Computed values

HfNi2Si2 (space group #139) | DFT-LDA | D(E) averaged from about 0.4 eV below to about 0.4 eV above E_F 0.535 states/eV per atom
V4AuC3 (space group #194), substitutional gallium impurity at the gold site, 16.7% Ga doping | r2SCAN+SOC | D(E) averaged from about 0.4 eV below to about 0.4 eV above E_F 0.575 states/eV per atom
Ca2Pt3CuAs4 (space group #115) | DFT (PBEsol) | D(E) averaged from about 0.4 eV below to about 0.4 eV above E_F 0.343 states/eV per atom
In6AsSb5 (space group P4mm), neutral In vacancy (next to 2 In and 4 Sb), 24-atom cell | r2SCAN meta-GGA | D(E) averaged from about 0.4 eV below to about 0.4 eV above E_F 0.361 states/eV per atom
Sr2Pt3Sn (space group #166), substitutional lanthanum impurity at the strontium site, 1 in every 8 substituted | DFT (PBEsol) | D(E) averaged from about 0.4 eV below to about 0.4 eV above E_F 0.468 states/eV per atom
HfPt7 (space group #69) | vdW-DF2 | D(E) averaged from about 0.4 eV below to about 0.4 eV above E_F 0.824 states/eV per atom
filled skutterudite Co4SnSb12, substitutional iron impurity at the cobalt site, 1 in every 8 substituted | optB88-vdW | D(E) averaged from about 0.4 eV below to about 0.4 eV above E_F 0.383 states/eV per atom
Mg15Sb (space group P-6m2), neutral Sb-on-Mg antisite (site 2 of 5), 48-atom cell | r2SCAN+rVV10 | D(E) averaged from about 0.4 eV below to about 0.4 eV above E_F 0.393 states/eV per atom
Sc2PBi (space group P63/mmc), Sn substituting for Bi, 1 in 8 | OFR2 | D(E) averaged from about 0.4 eV below to about 0.4 eV above E_F 0.507 states/eV per atom
NbIr2Rh (space group #123) | r2SCAN meta-GGA | D(E) averaged from about 0.4 eV below to about 0.4 eV above E_F 0.430 states/eV per atom
Sr2AuAg3Al4 (space group #21) | HISS | D(E) averaged from about 0.4 eV below to about 0.4 eV above E_F 0.384 states/eV per atom
La3In3Ga (space group #2) | DFT (PBEsol) | D(E) averaged from about 0.4 eV below to about 0.4 eV above E_F 0.902 states/eV per atom
VRu2Ga (space group #225), substitutional iron impurity at the ruthenium site, 1 in every 16 substituted | r2SCAN+rVV10 | D(E) averaged from about 0.4 eV below to about 0.4 eV above E_F 0.218 states/eV per atom
Cu5Co3Ni6 (space group Cm) | r2SCAN meta-GGA | D(E) averaged from about 0.4 eV below to about 0.4 eV above E_F 0.896 states/eV per atom | spin polarisation of the electronic states near the Fermi level -64.38 % | maximum spin magnetic moment on a single atom 1.980 μ_B
HgSbP (space group P3m1) | r2SCAN meta-GGA | D(E) averaged from about 0.4 eV below to about 0.4 eV above E_F 0.286 states/eV per atom
Ca2IrSi (space group #160), neutral iridium vacancy, cell size N_atoms = 28 | r2SCAN meta-GGA | D(E) averaged from about 0.4 eV below to about 0.4 eV above E_F 0.691 states/eV per atom